Compound & Space group & Functional & Bulk modulus [GPa] \\
\hline
Ni5RhPt4 & P4/mmm & r2SCAN & 234 \\
RhPd6Pt & P4/mmm & r2SCAN & 198 \\
TiPdAu2 & Pmmn & r2SCAN & 173 \\
C4H6O2N2 & P21/c & r2SCAN+rVV10 & 23 \\
BaCa2LaIn4 & R-3m & r2SCAN & 36 \\
LaAuBi & P63/mmc & r2SCAN+rVV10 & 67 \\
Y3SbAs2 & Immm & r2SCAN+rVV10 & 76 \\
KMn(CN)3 & P21/c & r2SCAN & 26 \\
Y2AgAu & P4/mmm & r2SCAN & 83 \\
MgMnRu2C & P4/mmm & r2SCAN & 185 \\
CaRu4Sn6 & I-42m & r2SCAN & 121 \\
Bi3InTa4O16 & P1 & r2SCAN & 126 \\